Calculated properties

compound & symmetry & method & result \\
\hline
MgCr2O2(PO4)2 & Fddd & r²SCAN+U & principal EFG component Vzz at the Mg site 2.28 ×10²¹ V/m²; magnesium electric field gradient (EFG) asymmetry parameter 0.17; abs(CQ) for Mg 11.0 MHz; position of the highest-frequency peak in the magnesium NQR spectrum 3.27 MHz; principal EFG component Vzz at the Cr site -11.0 ×10²¹ V/m²; chromium electric field gradient (EFG) asymmetry parameter 0.27 \\
MgHf4InC2 (magnesium hafnium indium carbide) & P-6m2 & DFT (r2SCAN) & principal EFG component Vzz at the Mg site -2.72 ×10²¹ V/m²; magnesium electric field gradient (EFG) asymmetry parameter 0.00; abs(CQ) for Mg 13.1 MHz; position of the highest-frequency peak in the magnesium NQR spectrum 3.92 MHz; principal EFG component Vzz at the In site -26.2 ×10²¹ V/m²; indium electric field gradient (EFG) asymmetry parameter 0.00 \\
lead monotelluride (PbTe) & P63/mmc & r²SCAN+rVV10 & principal EFG component Vzz at the Pb site -5.57 ×10²¹ V/m²; lead electric field gradient (EFG) asymmetry parameter 0.00; principal EFG component Vzz at the Te site 2.28 ×10²¹ V/m²; tellurium electric field gradient (EFG) asymmetry parameter 0.00 \\
intermetallic Sr2MgZn2 & C2/c & DFT (r2SCAN) & principal EFG component Vzz at the Sr site 3.71 ×10²¹ V/m²; strontium electric field gradient (EFG) asymmetry parameter 0.65; abs(CQ) for Sr 27.4 MHz; position of the highest-frequency peak in the strontium NQR spectrum 4.40 MHz; principal EFG component Vzz at the Mg site 0.47 ×10²¹ V/m²; magnesium electric field gradient (EFG) asymmetry parameter 0.99 \\
TlCrTe2 & P-3m1 & r²SCAN+rVV10 & principal EFG component Vzz at the Tl site -6.21 ×10²¹ V/m²; thallium electric field gradient (EFG) asymmetry parameter 0.00; principal EFG component Vzz at the Cr site 1.15 ×10²¹ V/m²; chromium electric field gradient (EFG) asymmetry parameter 0.00; abs(CQ) for Cr 4.16 MHz; position of the highest-frequency peak in the chromium NQR spectrum 2.08 MHz \\
YVSe2S2 & P-1 & r²SCAN+rVV10 & principal EFG component Vzz at the Y site 3.08 ×10²¹ V/m²; yttrium electric field gradient (EFG) asymmetry parameter 1; principal EFG component Vzz at the V site -2.82 ×10²¹ V/m²; vanadium electric field gradient (EFG) asymmetry parameter 0.41; abs(CQ) for V 3.54 MHz; position of the highest-frequency peak in the vanadium NQR spectrum 0.746 MHz \\
lisiguangite (BiCuPtS3) & - & DFT (r2SCAN) & principal EFG component Vzz at the Bi site -34.0 ×10²¹ V/m²; bismuth electric field gradient (EFG) asymmetry parameter 0.70; abs(CQ) for Bi 346 MHz; position of the highest-frequency peak in the bismuth NQR spectrum 55.4 MHz; principal EFG component Vzz at the Cu site 1.93 ×10²¹ V/m²; copper electric field gradient (EFG) asymmetry parameter 0.16 \\
intermetallic Ca2MgIr2 & C2/c & DFT (r2SCAN) & principal EFG component Vzz at the Ca site 3.18 ×10²¹ V/m²; calcium electric field gradient (EFG) asymmetry parameter 0.61; abs(CQ) for Ca 3.14 MHz; position of the highest-frequency peak in the calcium NQR spectrum 0.647 MHz; principal EFG component Vzz at the Mg site -2.61 ×10²¹ V/m²; magnesium electric field gradient (EFG) asymmetry parameter 0.45 \\
Ti2Te3Se & Pm & r²SCAN+rVV10 & principal EFG component Vzz at the Se site 2.47 ×10²¹ V/m²; selenium electric field gradient (EFG) asymmetry parameter 0.58 \\
body-centered tetragonal elemental tin & I4/mmm & DFT (r2SCAN) & principal EFG component Vzz at the Sn site 1.38 ×10²¹ V/m²; tin electric field gradient (EFG) asymmetry parameter 0.00 \\
K2CaP2O6 & C2/m & DFT (r2SCAN) & principal EFG component Vzz at the K site 1.08 ×10²¹ V/m²; potassium electric field gradient (EFG) asymmetry parameter 0.11; abs(CQ) for K 1.57 MHz; position of the highest-frequency peak in the potassium NQR spectrum 0.787 MHz; principal EFG component Vzz at the Ca site 0.60 ×10²¹ V/m²; calcium electric field gradient (EFG) asymmetry parameter 0.82 \\
Rb3Y(AsO4)2 & P-3m1 & DFT (r2SCAN) & principal EFG component Vzz at the Y site 2.32 ×10²¹ V/m²; yttrium electric field gradient (EFG) asymmetry parameter 0.00; principal EFG component Vzz at the As site -7.79 ×10²¹ V/m²; arsenic electric field gradient (EFG) asymmetry parameter 0.00; abs(CQ) for As 58.6 MHz; position of the highest-frequency peak in the arsenic NQR spectrum 29.3 MHz \\